* monoclinic Co1 Fe7(0 0 1) (C2/m, #12), outermost layer Fe, subsurface Fe, Fe, Fe and Co: r²SCAN work function 3.80 eV
* tetragonal Hf4 Ni1 P1(1 0 1) (P4/mcc, #124), outermost layer 2 Hf, subsurface NiP: r²SCAN work function 3.62 eV
* tetragonal Ge2 Pr1 Rh2(1 0 1) (I4/mmm, #139), outermost layer Pr, subsurface Rh: r²SCAN work function 2.42 eV
* orthorhombic Au3 Pd1 Y4(0 1 1) (Pmm2, #25), outermost layer Au, subsurface Y, Y, Au and Pd: r²SCAN work function 3.25 eV
* orthorhombic B6 C3 Nb7(0 2 1) (Cmmm, #65), outermost layer Nb, subsurface C: r²SCAN work function 3.81 eV
* triclinic F13 Sb2(1 3 2) (P-1, #2), outermost layer F (out of Sb2F9), subsurface half a plane of F, Sb2F8 (out of Sb2F9), half a plane of F and 2 F: r²SCAN+rVV10 (remark: The work function lies outside the usual range, so it may be wrong) work function 10.93 eV
* cubic Ti1 W1(1 1 1) (Fd-3m, #227), outermost layer Ti, subsurface W: r²SCAN work function 3.52 eV
* orthorhombic Hf1 P1 Ta2(0 0 1) (Cmcm, #63), outermost layer Ta, subsurface Ta: r²SCAN work function 4.11 eV